Simulation summary

* diamond-cubic Ge [Fd-3m], Ga on Ge's site next to interstitial H, at the measured lattice, charge 0, Cs but nearly C3v symmetry, atom: the defect's H, with 1 Ge and 1 Ga as neighbours: DFT (r2SCAN) on-site force constant (stiffest axis, with all other atoms held) 16.8 eV/Å², on-site force constant (middle axis, with all other atoms held) 0.27 eV/Å², on-site force constant (softest axis, with all other atoms held) 0.26 eV/Å², harmonic zero-point energy with H less that with D 48 meV
* wurtzite GaN [P63mc], interstitial Mo, charge +2, spin 1, about Cs symmetry: PBEsol on HSE06 geometries net spin on all the Ga atoms 0.17 electrons, net spin on all the Mo atoms 1.33 electrons, net spin on all the N atoms 0.50 electrons
* α-cristobalite SiO2(101) with 4.9 single Si-OH groups per nm², reaction O-WCl4* + Si2H6 → O-WHCl3* + SiH2(SiH3)Cl (ligand swap with a co-reactant; following O-H* + WCl5 → O-WCl4* + HCl; the grafted W is bonded to one O and one OH of the surface), A = 1.63 nm² per surface cell: HSE06-D3(BJ)//r2SCAN+rVV10 with a ωB97M-V cluster correction (remark: not checked against measurements; the reference surface relaxed to a lower form) adsorption energy before reaction (negative if bound) -0.44 eV, reaction energy (from the separated reactants to the separated products) 0.23 eV, reaction energy (from the separated reactants to the adsorbed products, before desorption) -0.38 eV, desorption energy of the gaseous product 0.61 eV
* Ga-Zn-O in the amorphous phase (Ga:Zn at. ratio 5:1), O atom (bonded to 2 Ga and 2 Zn; to 2 Ga and 1 Zn without the defect; 2.42 Å from the defect) at an O vacancy with one H 2.8 Å away (charge -1; as H on metal; the missing O was bonded to 3 Ga; the metals nearest to the vacant site are Ga at 1.5 Å, Ga at 1.6 Å, Ga at 2.3 Å, Ga at 2.9 Å and Ga at 3.1 Å): DFT (r2SCAN) (remark: such values missed their lab check; a learned potential made the glass; metals trap two of the electrons) quadrupole coupling C_Q of ¹⁷O 3.17 MHz, field-gradient asymmetry η 0.75
* Au(111) (clean surface), ordered monolayer of the phosphonic acid C11H25O3P (R-PO(OH)2 → RPO3H* + ½ H2, R = undecyl), coverage 3.43 molecules nm⁻², 1 per surface cell: rev-vdW-DF2 (remark: without the herringbone reconstruction) number of gauche bonds in the tails 0 per cell, mean number of bonds to the surface 2 per molecule, mean bond length from the molecule's O to the surface's Au 2.28 Å
* gaseous Zr(iPr)(OMe)3, name: isopropyltrimethoxozirconium: binary-encounter-Bethe (BEB) theory on G0W0 levels//ωB97X-D3(BJ) (remark: not checked against measurements) total electron-impact ionization cross section at 70 eV 29.3 Å², total electron-impact ionization cross section at 100 eV 28.7 Å², total electron-impact ionization cross section at 200 eV 23.1 Å², total electron-impact ionization cross section at 500 eV 13.7 Å², total electron-impact ionization cross section at 1000 eV 8.32 Å²
* a free-standing (111) film of 5 cation layers cut from polar orthorhombic (Pca21) HfO2, polar axis c, with 1 × (O replaced by N on the positive face and H⁺ added on the negative face) per 45 Å² cell: r2SCAN+rVV10 (remark: not checked against measurements) change from the bulk in the spacing between cation layers 1 and 2 (counted from the polarization's positive face) -1.1 %, change from the bulk in the spacing between cation layers 2 and 3 (counted from the polarization's positive face) 0.1 %, change from the bulk in the spacing between cation layers 3 and 4 (counted from the polarization's positive face) 0.2 %
* cleavage of adsorbed SiH3Cl to adsorbed SiH2Cl plus adsorbed H on Ru/Si-terminated CsCl-type RuSi(110) precovered to 2.1 tmm per nm², 0.97 nm² cell, tmm: trimethylenemethane: harmonic transition-state theory on RPBE//rev-vdW-DF2 (remark: it may split as it lands) log10 of the forward rate constant in s⁻¹ (200 °C) 10.2, log10 of the forward rate constant in s⁻¹ (300 °C) 10.7, log10 of the forward rate constant in s⁻¹ (400 °C) 11.1
* supported Mg_6 cluster on a single layer of MoTe2, minimum-energy configuration found, non-reacted with the surface: r2SCAN+rVV10 (remark: this method missed its lab check) binding energy per atom against isolated adatoms (positive if bound) 0.49 eV, energy to detach one atom as an isolated adatom 0.61 eV, energy per atom relative to the bulk metal 0.98 eV, binding energy per atom against free atoms (positive if bound) 0.84 eV, energy to split into adsorbed clusters of 4 and 2 atoms 0.97 eV, energy to split into adsorbed clusters of 3 and 3 atoms 0.73 eV
* In-Zn-O in the amorphous phase (In:Zn at. ratio 5:1), O atom (bonded to 3 In at 2.03 to 2.17 Å), quenched sample no. 5, free of defects: LAK on r2SCAN geometries (remark: such values missed their lab check; a learned potential made the glass) quadrupole coupling C_Q of ¹⁷O 5.01 MHz
* A-type La2O3, vacancy-Hf pair (v_La–Hf_La), charge -3, spin 1/2, about C1 symmetry, nucleus: La with 7 O at 2.39 to 2.74 Å, 3.88 Å from the atom with the most spin: hybrid DFT (HSE06) (remark: not fully relaxed; probably depends on the cell's size) net spin on the atom (in its Voronoi cell) 0.102 electrons, net s spin on the atom (in its PAW sphere) 0.001 electrons, net p spin on the atom (in its PAW sphere) 0.004 electrons, net d spin on the atom (in its PAW sphere) 0.041 electrons, net f spin on the atom (in its PAW sphere) 0.010 electrons
* Ir(Me-amd)(CO)2 adsorbed on Ir(111) precovered with 5.0 C2H5 per nm², 1.61 nm² cell, Me-amd: N,N'-dimethylacetamidinate: rev-vdW-DF2 (remark: this method missed its lab check on clean surfaces) adsorption energy (negative if bound) -1.31 eV, change in adsorption energy from the clean surface (positive if weaker) 2.08 eV
* regular Hf-O bond in the interfacial region of orthorhombic HfO2(100) on amorphous SiO2, 0.6 Å into the orthorhombic HfO2 from interface 1, total charge 0, reaction: Hf-O + H2 → Hf-H + H-O: r2SCAN+rVV10 (remark: one path at one site in one model; not checked against measurements) forward barrier 1.70 eV, reverse barrier 0.80 eV, reaction energy (final less initial state) 0.89 eV
* Al2O3/GaN(0001) interface, O atom (bonded to 2 Al at 1.80 to 1.87 Å and 1 Ga at 1.84 Å; 2.9 Å from the defect's centre; 0.7 Å into the amorphous Al2O3 from the interface at the Ga face (0001) of GaN) at an O vacancy with added 2 H (charge 0; 0.7 Å into the amorphous Al2O3 from the interface at the Ga face (0001) of GaN) in a stack: r2SCAN ΔSCF on HSE06 geometries (remark: atoms' shifts narrowly missed their lab check; one small model of the interface; the glass has partly ordered) core-level O 1s binding-energy shift (relative to the mean line inside the amorphous Al2O3 without the defect) -0.91 eV
* alpha-Al2O3, La-Cl pair (La_Al–Cl_O), charge +1, atom: Al with 5 O at 1.78 to 2.01 Å and 1 Cl at 2.14 Å, 2.1 Å from the defect: PBEsol ΔSCF on r2SCAN geometries (remark: such values missed their lab check, which had only other elements) core-level Al 2p binding-energy shift (relative to the perfect crystal) 0.35 eV
* ligand-exchange pathway from MoO2F2 + SiCl4 to MoO2ClF + SiCl3F in the gas phase: PW6B95-D3(BJ)//ωB97X-D3(BJ) (remark: not checked against measurements) reaction enthalpy at 298 K -53.2 kJ/mol